We ran r²SCAN+rVV10 on the etch step (*Ge)2GeF2 + Cl2(g) → (*Ge)GeClF2 + *GeCl (Cl2 breaking the Ge-Ge back bond; once the site has reacted with 1 F2) on Ge(111) with a full layer of F, one on each top Ge atom (in-plane supercell area: 1.25 nm2) (remark: an adsorbed atom starts beneath the surface) and found that its Ge-Cl distance at the transition state (a bond that the reaction forms, shorter of two) is 2.69 Å, its Ge-Cl distance at the transition state (a bond that the reaction forms, longer of two) is 3.83 Å, its Cl–Cl distance at the saddle point, bond broken by the reaction is 2.26 Å, its Ge–Ge distance at the saddle point, bond broken by the reaction is 3.09 Å and its lower bound on the barrier's imaginary frequency along the reaction coordinate at the transition state is 61 cm-1.
We ran BEEF-vdW on rescaled rev-vdW-DF2 geometries on subsurface interstitial H under the Si-terminated C49-TiSi2(021) surface (axes a < c < b, 1.2 H atoms/nm², most stable site up to 2.37 Å deep) (remark: the same calculation in rev-vdW-DF2 missed its lab check on pure metals; the real surface would probably be partly covered by its own adatoms) and found that its hydrogen absorption energy E_abs referenced to gas-phase 1/2 H₂ (negative values are exothermic) is 0.73 eV and its E_rel with respect to H_ads is 0.99 eV.
We ran ωB97X-D3(BJ) on gaseous NbCl5(PMe3)⁺ (doublet, cation of: pentachloro(trimethylphosphine)niobium) and found that its length of the shortest bond between central Nb and ligand Cl is 2.195 Å, its largest Nb–Cl separation between centre and ligand is 2.338 Å, its R_Nb–P is 3.155 Å, its θ_min(Cl–Nb–Cl) is 86 °, its largest angle subtended at Nb by two Cl atoms is 155 ° and its narrowest Cl–Nb–P angle is 66 °.
We ran hybrid DFT (HSE06) on the Ga_As–S_As complex in zinc-blende GaAs (space group #216) (charge-state-specific ground-state geometry) (remark: the spin is unsure) and found that its trace of the relaxation volume tensor for q = +1, EF at the VBM is 3.3 Å³, its relaxation volume (charge state +1, electron reservoir at the CBM) is 22.1 Å³, its lowest (most negative or least positive) strain derivative of the formation energy among defect orientations, (001) biaxial tension, charge state +1, Fermi level at the valence band maximum is -30 meV/%, its largest (most positive) strain derivative of the formation energy among defect orientations, (001) biaxial tension, charge state +1, Fermi level at the valence band maximum is -11 meV/%, its strain derivative of the defect formation energy for uniaxial stress along [110] (tensile strain positive), charge state +1, EF at the VBM, minimum over defect orientations is -39 meV/% and its max. dE_f/dε over orientations (uniaxial stress ∥ [110], tensile ε > 0, q = +1, EF = E_VBM) is 10 meV/%.
We ran r²SCAN+rVV10 on O-covered Pd(111) at a coverage of 7.6 O atoms/nm², starting from the clean surface (in-plane supercell area: 0.79 nm2) (remark: a rebuilt layer, which a real surface needn't reach; its electronic state is in doubt; r2SCAN+rVV10's magnetism here may be an artefact) and found that its number of broken back bonds per cell is 6.
When a Ga atom (bonded to 4 O; 3.22 Å from the defect) at interstitial H (charge -1; as H on metal; nearest metals Zn at 1.6 Å, Ga at 1.7 Å, Zn at 3.0 Å, Ga at 3.2 Å and In at 3.3 Å) in non-crystalline InGaZnO₄ formed by cooling at 3 kelvin per picosecond is calculated with HSE06 on r²SCAN geometries (remark: such values missed their lab check; a learned potential made the glass; usually not the lowest form at this charge), the quadrupole interaction constant C_Q of the ⁷¹Ga nucleus is -20.6 MHz.
When a surface Hf atom (bonded to 6 O, and to Cl of the adsorbate; 3.2 Å below the adsorbate-free surface's top heavy atom) beside reacted SiMeCl3 (split into CH3Cl2Si (on O) and Cl (on Hf)) on amorphous HfO₂ with a surface OH density of 6.7 nm⁻² (surface concentration Γ = 0.84 nm⁻²) is calculated with r²SCAN ΔSCF on r²SCAN+rVV10 geometries (remark: its lab check passed, but had no case like this; one small patch, and a learned potential made the glass; other products may be lower; less sure for a transition metal in a compound), the Hf 4f7/2 relative binding energy (substrate line set to zero) is 0.29 eV, the initial-state contribution to the substrate-referenced hafnium 4f7/2 binding-energy shift is 0.25 eV and the final-state component of the Hf 4f7/2 CLS (referenced to the substrate line) is 0.04 eV.
When a Zn atom (bonded to 4 O; 2.41 Å from the defect) at interstitial H (charge +1; as a hydroxyl; nearest metals Zn at 2.3 Å, Zn at 2.3 Å, Zn at 2.4 Å, Zn at 2.6 Å and Zn at 2.9 Å) in a-GaZnO (Ga:Zn = 1:5) is calculated with DFT (r2SCAN) (remark: such values missed their lab check; a learned potential made the glass), the electric quadrupole interaction constant C_Q(⁶⁷Zn) is -29.1 MHz and the ηQ is 0.53.